First-principles data

Bi2Pd (space group No. 139), two-dimensional crystal, 4-layer stack
functional: PBE+D3(BJ)
work function: 3.76 eV